Simulation summary

single Ti atom on freestanding 1H-NbS2 monolayer with an S divacancy formed by removing the top and bottom S atoms of one column by rev-vdW-DF2 (remark: not checked against measurements; a trap on the path costs more to leave) -> through-plane migration barrier across the sheet from the landing site 1.79 eV
hydroxylated α-Al2O3(0001) (15.3 bridging OH/nm²), N atom (in C9H24HfN3; bonded to 2 C and Hf; one of 3 alike) of the adsorbed product of the step O-H* + Hf(NEtMe)4 → O-Hf(NEtMe)3* + HNEtMe, adsorbed at a surface density of 0.73 × 10¹⁴ per cm² by r²SCAN on r²SCAN+rVV10 geometries (remark: the product may have lower forms) -> atoms-in-molecules (AIM) charge on N in the ground state -1.26 e, Bader charge on core-ionised N, counting the hole's positive charge -1.20 e, change in adsorbate Bader electron population from the ground state to the core-hole state (overestimates electron transfer) 0.14, range of initial-state N 1s core-level shifts among like atoms (max − min) 0.26 eV